Computed values

crystal  symmetry  system  functional  remark  result
orthorhombic MgZnO2 (Pmc2₁) doped with Ce at 3.12% of the Mg sites, i.e. 6.6×10²⁰ Ce per cm³  -  ordered alloy, periodic array of neutral dopants, at the undoped r2SCAN lattice, no spin-orbit coupling  r²SCAN  not checked against measurements; one dopant per cell can't show mixed charge states  ratio of free-electron concentration to dopant concentration 1
post-reaction complex of the ligand exchange ZrF4 + SiH2I2 → ZrF3I + SiH2FI in the gas phase  -  singlet  r2SCAN-D4//ωB97X-D3(BJ)  not checked against measurements  enthalpy relative to the separated reactants at 298 K -48.4 kJ mol⁻¹
the aqueous oxidation of the Ge-Si bond of Ge(SiH3)2(OH)-SiH3 (a cluster model of SiGe) by ClO⁻  -  3 further explicit waters, etchant at 1 mol/L, multistep oxidation  PBE0-D3(BJ)/SMD//B3LYP-D4  this method missed its lab check; the change with temperature is unreliable; only the oxidant's O transfer was searched, and its Cl transfer may be much faster; ωB97M-V's barriers for Ge and SiGe are far above those from measured etch rates  per-bond log10 TST rate (rate in s⁻¹) for 1 M etchant at T = 80 °C 5.3
thermal ALD cycle RhH(CO)4 / purge / HCOOH / purge for Rh on Rh(111)  -  doses: 10 Pa for 2 s then 100 Pa for 10 s, with 5 s purges  a mean-field microkinetic model on rev-vdW-DF2 (worse than guessing on published processes)  this model missed its lab check; the model has no sink for the precursor's carbon, so any that stays limits growth; unlimited, CVD-like growth from an endless supply of gas  net Rh GPC at 100 °C 8.0 atoms/nm²
anatase-based superlattice with TiO2 and HfO2 layers parallel to the (100) plane  -  2 and 1 cation planes in turn, stress-free, space group Imma, the ideal anatase cell's axes  PBEsol on r2SCAN+rVV10 geometries  not checked against measurements; functionals give different space groups  mean Z*_aa(O) -3.08 e; mean Born effective charge Z*_bb of O -2.99 e; average Born effective charge of O along the c axis -2.74 e
ordered PbZr0.5Ti0.5O3  No. 160  Ti-site Rh  DD-RSH-CAM  -  minimum Rh–O interatomic distance in charge state +4 1.82 angstrom; Rh off-site displacement, q = +4 0.25 angstrom; minimum Rh–O interatomic distance in charge state +3 1.77 angstrom; Rh off-site displacement, q = +3 0.21 angstrom; minimum Rh–O interatomic distance in charge state +1 1.76 angstrom; Rh off-site displacement, q = +1 0.16 angstrom
α-cristobalite SiO2(101) with 4.9 single silanols per nm²  -  O atom (in C8H24N4O3Ta; bonded to 2 O) of the adsorbed product of the step O-Ta(NMe2)4* + O3 → O-Ta(NMe2)3(NMeCH2-OOOH)* (earlier: Ta(NMe2)5 binds at O-H and loses NMe2 as HNMe2), coverage 0.61 per nm²  r2SCAN ΔSCF on r2SCAN+rVV10 geometries  its lab check passed, but had no case like this; the product may have lower forms  O 1s initial-state shift vs. the substrate line 3.13 eV
NiSi  No. 62  random substitution of nickel by ruthenium, 6.2 per 100 lattice sites, or 12% of the Ni sites  PBEsol  a cell changed shape, which a film might not allow  atomic RMSD from ideal lattice sites 0.08 angstrom; peak principal strain w.r.t. the perfect crystal of equal volume, any cell, error up to 2 percentage points 5.5 %
wet-etch step in which aqueous HF2⁻ breaks the Ge-Si bond of the SiGe cluster model GeH2(SiH3)-SiH3  -  4 further explicit waters, etchant at 1 mol/L, direct path with no adduct  ωB97M-V/C-PCM//B3LYP-D4  this method missed its lab check; the change with temperature is unreliable; ωB97M-V's barriers for Ge and SiGe are far above those from measured etch rates  per-bond log10 TST rate (rate in s⁻¹) for 1 M etchant at T = 80 °C -11.7
As2Se3  No. 12  As-site Ca, on the 4i site with 6 Se neighbours at a mean 2.68 Å  HSE06 + a hydrogenic model with r2SCAN's band mass  this method missed its lab check  charge-state transition level (0/−) referenced to the VBM 0.00 eV; charge-state transition level (0/−) under the CBM 1.02 eV
Ru(0001), with a quarter layer of O in hcp hollows (2×2)  -  band of the skeletal bend at C bonded to three C and Pt (mixed with the skeletal bend at Pt bonded to seven C and two Ru; skeletal bend at CH bonded to two C and Pt; the lower in wavenumber of 2 such; one mode per cell) at the reacting site after the step Pt(MeCp)Me3 → Pt(MeCp)Me2* + Me*, 1.0 nm² cell  rev-vdW-DF2  such values missed their lab check in r2SCAN+rVV10; the product may have lower forms  band position (harmonic approximation) 325 cm⁻¹
interstitial H near the interface of nitrided SiO2 on Si(110)  -  0.5 Å into the amorphous SiO2 from interface 1, bonded to 1 N at charge +1, bonded to 1 Si at charge -1  HSE06  one site in one model; shallow levels aren't counted  charge state stable for all Fermi levels in the Si band gap 1 e
rhombohedral AlLaO3  -  N-vacancy pair (N_O–Vac_O), charge +1, atom: Al with 4 O at 1.79 to 1.91 Å and 1 N at 1.86 Å, 1.9 Å from the defect  r2SCAN ΔSCF  such values missed their lab check, which had only other elements  Al 2p core-level binding energy shift from the defect-free crystal -0.41 eV; initial-state contribution to the Al 2p core-level shift relative to the perfect crystal -0.26 eV; final-state term of the Al 2p CLS (referenced to the defect-free bulk) -0.15 eV
a-InGaZnO (In:Ga:Zn = 3:1:1)  -  In atom (bonded to 4 O; 3.09 Å from the defect) at interstitial H (charge -1; as a hydroxyl; nearest metals Ga at 2.5 Å, In at 2.7 Å, Ga at 2.7 Å, In at 2.9 Å and Ga at 3.1 Å)  LAK on r2SCAN geometries  such values missed their lab check, which had only other elements; a learned potential made the glass; it may ionize in a larger cell; metals trap two of the electrons, and in HSE06 such forms are almost never as stable as charge +1; includes a lasting rearrangement of the glass  quadrupole coupling constant C_Q of ¹¹⁵In 201 MHz
bare zinc-blende ZnS(110)  -  etch step HCl(g) → Cl (on 1 Zn) + H (on 1 S), with the surface's Zn-S parted (HCl splitting its H-Cl bond, starting over Zn and S), 1.22 nm² cell  r2SCAN+rVV10  charges from the smooth valence density  total Bader charge Q of the gas-derived atoms in the TS structure -0.24 e; summed Bader partial charge of the atoms supplied by the gas (after reaction, before product desorption) -0.59 e
4H-CSi  No. 186  Al-Sc pair (Al_Si–Sc_Si), in its lowest form at each charge  DD-r2SCAN  the pair may not be bound; not checked against measurements  relaxation volume ΔV_rel of the -2 charge state, Fermi energy at the valence band edge 13.9 Å³; defect relaxation volume in charge state -2 at E_F = E_CBM 13.0 Å³; dE_f/dε_∥ ((001) biaxial strain, tension positive, charge state -2, E_F = E_VBM) -365 meV/%; strain sensitivity of the defect formation energy under [100] uniaxial tensile stress, signed minimum over orientations (q = -2, Fermi level at VBM) -147 meV/%; upper limit over orientations of the formation energy vs. tensile strain slope, uniaxial stress along [100], charge -2, Fermi energy at the valence band edge -145 meV/%